First-principles data

r2SCAN+rVV10 run on monoclinic ordered In1.2Ga0.8Te5 (C2/m) finished: magnetization M = 0.00 μB/atom
DFT (r2SCAN) run on orthorhombic CoFe2N3 (Imm2) finished: density = 5.60 g cm⁻³, energy relative to the most stable decomposition products = 103 meV/atom, cohesive energy = 4.76 eV atom⁻¹, DOS at the Fermi level = 0.38 per eV per atom
DFT (r2SCAN) run on tetragonal ordered Tc2Ge0.5Si0.5 (P4/mmm) finished: ω_log (r2SCAN) = 22.6 meV, r2SCAN London penetration depth λL in the clean limit = 42 nm, coherence length ξ of the defect-free superconductor calculated with the r2SCAN functional = 483 nm, relative spread of the superconducting gap Δk across the Fermi surface in r2SCAN = 54 %, λ⟨ω²⟩ (r2SCAN) = 294 meV²
r2SCAN with spin-orbit coupling run on tetragonal Fe5RuBe4Si6 (I4/mmm) finished: E_inv (r2SCAN, negative for inverted bands) = -0.10 eV